{"compound": "the gas-phase dissociative ionization e⁻ + SiCl2(NEt2) → SiCl2⁺ + NEt2 + 2 e⁻", "method": "B2GP-PLYP-D3(BJ)//ωB97X-D3(BJ)", "remark": "not checked against measurements", "thermochemical threshold energy at 0 K [eV]": 11.83}
{"compound": "dissociative ionization of gas-phase NbBr₂ by electron impact to give NbBr⁺ + Br + 2e⁻", "method": "CCSD(T)//ωB97X-D3(BJ)", "remark": "not checked against measurements", "thermochemical threshold energy at 0 K [eV]": 11.52}
{"compound": "gas-phase dissociative ionization e⁻ + SiHMe(OEt) → SiHMe + OEt⁺ (rearranged) + 2 e⁻", "method": "B2GP-PLYP-D3(BJ)//ωB97X-D3(BJ)", "remark": "not checked against measurements", "thermochemical threshold energy at 0 K [eV]": 10.13}
{"compound": "gas-phase dissociative electron attachment e⁻ + Ru(allyl)Cl(CO) → Ru(allyl)(CO) + Cl⁻", "method": "PBE0-D3(BJ)//ωB97X-D3(BJ)", "remark": "not checked against measurements", "thermochemical threshold energy at 0 K [eV]": 0.45}
{"compound": "gas-phase DEA reaction Hf(CF₃)Cl₃ + e⁻ → Hf(CF₃)Cl₂⁻ + Cl", "method": "PBE0-D3(BJ)//ωB97X-D3(BJ)", "remark": "not checked against measurements", "thermochemical threshold energy at 0 K [eV]": 3.84}
{"compound": "gas-phase dissociative ionization e⁻ + SiHMeCl → SiMeCl⁺ + H + 2 e⁻", "method": "ωB97M-V//ωB97X-D3(BJ)", "remark": "not checked against measurements", "thermochemical threshold energy at 0 K [eV]": 10.86}
{"compound": "dissociative ionization of gaseous Fe(CO)(NO) to Fe(NO)⁺ + CO + 2e⁻ by electron impact", "method": "B2GP-PLYP-D3(BJ)//ωB97X-D3(BJ)", "remark": "not checked against measurements", "thermochemical threshold energy at 0 K [eV]": 8.46}
{"compound": "gas-phase dissociative electron attachment e⁻ + Ti(vinyl)4 → Ti(vinyl)3⁻ (rearranged) + C2H3", "method": "ωB97M-V//ωB97X-D3(BJ)", "remark": "not checked against measurements; a ground state's spin is unsure", "thermochemical threshold energy at 0 K [eV]": 1.90}
{"compound": "gas-phase DEA reaction NiOI + e⁻ → NiO⁻ + I", "method": "B2GP-PLYP-D3(BJ)//ωB97X-D3(BJ)", "remark": "not checked against measurements; a ground state's spin is unsure", "thermochemical threshold energy at 0 K [eV]": 0.60}
{"compound": "the gas-phase dissociative electron attachment e⁻ + InCl(NEt2) → In(NEt2)⁻ + Cl", "method": "r²SCAN-D4//ωB97X-D3(BJ)", "remark": "not checked against measurements", "thermochemical threshold energy at 0 K [eV]": 2.42}
{"compound": "gas-phase dissociative ionization e⁻ + SiMe(OEt)2 → SiMe(OEt)⁺ + OEt + 2 e⁻", "method": "CCSD(T)//ωB97X-D3(BJ)", "remark": "not checked against measurements; a structure keeps a stray imaginary mode", "thermochemical threshold energy at 0 K [eV]": 11.24}
{"compound": "gas-phase dissociative ionization e⁻ + Si(vinyl)4 → Si(vinyl)3 + C2H3⁺ + 2 e⁻", "method": "CCSD(T)//ωB97X-D3(BJ)", "remark": "not checked against measurements", "thermochemical threshold energy at 0 K [eV]": 12.75}
{"compound": "gas-phase DEA reaction SF₂Br + e⁻ → SF₂⁻ + Br", "method": "CCSD(T)//ωB97X-D3(BJ)", "remark": "not checked against measurements", "thermochemical threshold energy at 0 K [eV]": -1.06}
{"compound": "ReF₃ + F⁻ channel of DEA to gaseous ReF₄", "method": "CCSD(T)//ωB97X-D3(BJ)", "remark": "not checked against measurements", "thermochemical threshold energy at 0 K [eV]": 1.26}
{"compound": "gas-phase dissociative electron attachment e⁻ + AlMe2(CH2tBu) → AlMe(CH2tBu)⁻ + CH3", "method": "PBE0-D3(BJ)//ωB97X-D3(BJ)", "remark": "not checked against measurements", "thermochemical threshold energy at 0 K [eV]": 2.49}
{"compound": "Br⁻ formation from gaseous IrO₂Br₂ by electron-induced ion-pair dissociation, leaving IrO₂Br⁺", "method": "ωB97M-V//ωB97X-D3(BJ)", "remark": "not checked against measurements", "thermochemical threshold energy at 0 K [eV]": 7.85}